Computed values

| Compound | Symmetry | System | Theory | Remark | Result | experiment |
|---|---|---|---|---|---|---|
| Ba2Li2CS | P-6m2, hexagonal | - | PET-MAD-S 1.6 (machine-learned potential) | - | enthalpy of formation -0.5 eV per atom | - |
| Hf3S5Te | - | nanosheet, +1.5% in-plane biaxial strain | r2SCAN meta-GGA | - | conduction band minimum below the vacuum level 4.9 eV | - |
| MoSi2-type Au2Al | I4/mmm | - | r2SCAN meta-GGA | doubtful | unit-cell edge length c 8.835 Å | - |
| Mg4PbSiO8 | F-43m, cubic | biaxial ε∥ = +1%, (111) plane | DFT (PBEsol) | - | a-axis length 8.483 Å; density 5.011 g/cm^3; mean NN distance 1.900 Å; shortest bond length from Mg to its first coordination sphere 2.000 Å; longest Mg–neighbour distance in the first coordination sphere 2.213 Å; relative change in the (111) interplanar spacing -0.727 % | - |
| IrSi | Pm-3m, cubic | constrained to the CoSi lattice | DFT (PBE) | - | density of states within about 0.2 eV of the Fermi energy 0.940 states/eV per atom; average electron speed at the Fermi level 3.906 10⁵ m/s | - |
| NbW2MoS8 | P3m1, trigonal | biaxial ε∥ = +1.6%, (0001) plane | DFT (PBEsol) | doubtful | density of states within about 0.4 eV of the Fermi energy 0.185 states/eV per atom | - |
| ordered SnSSe0.5Te0.5 | P3m1, trigonal | biaxial ε∥ = +2%, (0001) plane | PBE+D3 | - | density of states within about 0.2 eV of the Fermi energy 0.223 states/eV per atom; total energy per atom referenced to zero strain 6.197 meV per atom; direction-averaged in-plane stress σip (positive for tension) 1.839 GPa | - |
| 2H-WSe2 | P6_3/mmc, hexagonal | - | GFN1-xTB (tight binding) | - | G_Hill 40.08 GPa; E_Hill 96.76 GPa; second-order elastic constant C11 183.2 GPa; second-order elastic constant C12 24.13 GPa; second-order elastic constant C13 11.85 GPa | WSe2 (P63/mmc): Young's modulus 258.6 GPa (monolayer) |
| Na2PdBr3Cl | Amm2, orthorhombic | - | DFT (PBEsol) | doubtful | harmonic average of the effective mass of holes over crystal directions 1.976 m₀ | - |
| chalcopyrite ZnSiAs2 | - | biaxial ε∥ = -3%, (001) plane | PET-OMat-S (machine-learned potential) | - | average volume per atom 21 A^3/atom | - |
| In5GaN6 | P3m1, trigonal | -2% uniaxial strain parallel to [11-20] | r2SCAN meta-GGA | - | average volume per atom 15 A^3/atom | - |
| Fe2P-type Pd2Si | - | - | r2SCAN meta-GGA | - | density of states within about 0.2 eV of the Fermi energy 0.203 states/eV per atom | - |
| P2Se3 | - | nanosheet, εyy = +2%, other strain components zero, y in-plane and ⊥ shortest lattice vector | r2SCAN meta-GGA | - | conduction band minimum below the vacuum level 3.6 eV | - |
| ordered Cd0.6Mg0.2Zn0.2Se0.2Te0.8 | C222, orthorhombic | - | rSCAN | - | harmonic average of the effective mass of holes over crystal directions 0.265 m₀ | - |
| Sn2Pb2SeTe3 | Pm | - | DFT-LDA | - | effective mass of electrons 0.18 m₀ | - |
| ordered In0.75Ga0.25Te | - | nanosheet, constrained to the In3GaSe4 lattice | DFT-LDA | - | calculated Eg^dir 0.773 eV | - |